First-principles data

Compound & Symmetry & System & Method & Remark & Substitution energy [eV] \\
\hline
N$_4$Nb$_3$Ta & P$\bar{6}$m2 & F$_{N}$ (next to 3 Nb and 3 Ta), 1 out of 16 & SevenNet-0 (machine-learned potential) & - & -0.68 \\
Zr2NbC2N & P-3m1 & W substituting for Nb, 1 in 4 & PET-OMAD-S (machine-learned potential) & - & 1.33 \\
Sc4InN5 & C2/m & O substituting for N (next to 2 In and 4 Sc), 1 in 15 & PBEsol & doubtful: it includes the strain energy of another functional's geometry & -2.79 \\
Ge$_3$N$_8$Si$_3$ & Pm & Sb$_{Ge}$ (site 3 of 3), 1 out of 6 & PBE & - & 4.41 \\
AsIn$_4$P$_3$ & Pm & Ge$_{P}$ (site 3 of 3), 1 out of 12 & rSCAN & doubtful: it includes the strain energy of another functional's geometry & 1.65 \\
Ga$_4$Se$_3$Te & P3m1 & Cl$_{Te}$, 1 out of 4 & PBE+D3(BJ) & - & -0.22 \\
GaP & R$\bar{3}$m & In$_{Ga}$, 1 out of 26 & MACE-MPA-0+D3(BJ) (machine-learned potential) & - & 0.69 \\
C$_2$TaV & R$\bar{3}$m & Pb$_{Ta}$, 1 out of 7 & r2SCAN & - & 8.51 \\
AlPPt$_2$Ti$_2$ & R3m & Au$_{Pt}$ (next to 1 Al, 3 P and 4 Ti), 1 out of 8 & PBEsol & - & 2.25 \\
SSeW & P$\bar{6}$m2 & P$_{Se}$, 1 out of 8 & r2SCAN+D3(BJ) & - & 1.37 \\
Ge2Si3 & Cm & Al substituting for Si (site 4 of 6), 1 in 18 & PBEsol & - & 0.65 \\
In5BN6 & P31m & Cd substituting for In (site 2 of 2), 1 in 15 & LDA & - & 1.86 \\